Simulation summary

Cd2Hg2SSe3 (space group Pm, monoclinic), substitutional Br impurity at the S site (BrS), site fraction 1/4 | HSE06 hybrid DFT | calculated maximum gap around the Fermi energy 0.474 eV | calculated HOMO-LUMO gap 0.000 eV
Ca3Mg4Sc (space group P4/mmm, tetragonal) | r2SCAN meta-GGA | density of states within about 0.2 eV of the Fermi energy 0.844 states/eV per atom
IrCoGe2 (space group Fm-3m, cubic) | HSE06 hybrid DFT (remark: doubtful: it includes the strain energy of another functional's geometry) | ΔH_f -0.2 eV atom⁻¹
Cs4Tl4Te4SeS (space group P-1, triclinic) | PET-OMAD-S (machine-learned potential) | cell volume per atom 42 Å³ per atom
Fr3CsCuBr3 (space group Amm2) | HSE06 hybrid DFT | ΔH_f -1.3 eV atom⁻¹
VPd2Ag (space group P4/mmm, tetragonal), (110)-oriented surface, d_slab = 3.9 Å | r2SCAN meta-GGA | specific surface energy 1.6 J/m2
NaZnSO4F (space group C2/c, monoclinic) | r2SCAN meta-GGA | a-axis lattice constant 6.638 Å | b lattice parameter 8.617 Å | length of lattice vector c 7.083 Å
NbMo2Se4Te2 (space group Cm, monoclinic), sheet, thickness of 2 layers | HSE06+D3(BJ) | work function φ 5.5 eV